compound, space group, case, functional, remark, result
A15 Cr3Ir, -, "Pt_Ir center, 1 in 8", DFT (PBEsol), -, substitution energy 0.18 eV
BiP, P2/m, "neutral Bi vacancy, 32-atom cell, Bi-rich", DFT (PBEsol), -, formation energy E_f 1.40 eV
(100)-oriented Ru3Al2B2 surface, "Cmmm, No. 65", 4.5 Å film, DFT (PBEsol), -, N(E) within ~0.2 eV of EF 0.831 states/eV per atom
(101)-oriented Fe2Ni3Cu surface, "P4/mmm, No. 123", 12.1 Å film, DFT (r2SCAN), -, avg. NN distance rNN 2.443 Å; film thickness t from the outermost nuclear positions 11.17 Å; separation of the closest pair of atoms 2.375 Å
CaYIr4, "F-43m, No. 216", "Lu_Y center, 1 in 4", DFT (LDA), -, substitution energy 0.11 eV
TiSiC2, "R3m, No. 160", -, PET-MAD-S 1.6+D3(BJ) (machine-learned potential), -, G_Hill 104.3 GPa; E_Hill 264.2 GPa; single-crystal elastic constant C11 370.5 GPa; single-crystal elastic constant C12 107.4 GPa; single-crystal elastic constant C13 82.18 GPa; single-crystal elastic constant C33 412.5 GPa
(11-20)-oriented RbLiGeF6 surface, "P312, No. 149", 5.2 Å film, SevenNet-l3i5 (machine-learned potential), -, surface energy per unit area 0.29 J/m2
Ti3VO6, R3, -, OFR2, doubtful: it includes the strain energy of another functional's geometry, formation energy -2.93 eV per atom
(110)-oriented Fe2CoNi4 surface, "I4/mmm, No. 139", 8.7 Å film, DFT (PBEsol), -, surface energy per unit area 2.73 J/m2
BaMgAg, "Fmmm, No. 69", -, DFT (r2SCAN), -, N(E) within ~0.4 eV of EF 0.720 states/eV per atom
Mo3S5Te, Cm, "sheet, 2 layers", r2SCAN+D3(BJ), doubtful, EA 3.83 eV
NaCaCrH6, "F-43m, No. 216", -, PBEsol+DMFT, -, maximum PM-phase persistent d-shell moment 3.233 μB; largest equal-time local magnetic moment of any d shell 3.413 μB